Calculations on a surface W atom (bonded to 10 W, and to O of the adsorbate; 0.1 Å above the adsorbate-free surface's top heavy atom) beside reacted W(CO)6 (split into C5O5W (on W) and CO (on W)) on bare W(110) (coverage 0.88 per nm²) with r2SCAN on r2SCAN+rVV10 geometries (remark: other products may be lower) yield a Bader charge of W (ground state) of 0.25 e and a Bader charge of W (with the core hole, counting its charge) of -0.30 e.